First-principles data

1. triclinic TaP₄S₅Cl₅ (P1̄): r2SCAN+rVV10 number of 5d electrons per tantalum atom in filled states 3.3, number of 3p electrons per phosphorus atom in filled states 3.0, number of 3p electrons per sulfur atom in filled states 4.3, mean energy of the filled sulfur 3p states measured from the valence band edge -2.74 eV, number of 3p electrons per chlorine atom in filled states 5.3, mean energy of the filled chlorine 3p states measured from the valence band edge -2.64 eV
2. C7H4N4O3Zn (P21/c): r2SCAN+rVV10 number of 3d electrons per zinc atom in filled states 9.9, mean energy of the filled zinc 3d states measured from the valence band edge -4.98 eV, number of 2p electrons per carbon atom in filled states 2.3, mean energy of the filled carbon 2p states measured from the valence band edge -5.96 eV, number of 2p electrons per oxygen atom in filled states 4.8, mean energy of the filled oxygen 2p states measured from the valence band edge -3.65 eV
3. monoclinic CaPuO₂Br (P2₁/m): r2SCAN m_e* (DOS) 8.4 m_e, effective DOS N_c (T = 300 K) 6.1e+20 cm^-3, energy of the next same-spin conduction band above the lowest conduction band 0.32 eV, hole effective mass m_p* 35 m_e, m_dh* 26 m_e, effective density of states in the valence band at 300 K 3.3e+21 cm^-3
4. tetragonal PtCrO₄ (I4₁md): r2SCAN number of 5d electrons per platinum atom in filled states 7.5, occupied Pt 5d band centre relative to E_F -4.70 eV, number of 3d electrons per chromium atom in filled states 4.0, occupied Cr 3d band centre relative to E_F -3.27 eV, number of 2p electrons per oxygen atom in filled states 4.9, occupied O 2p band centre relative to E_F -4.46 eV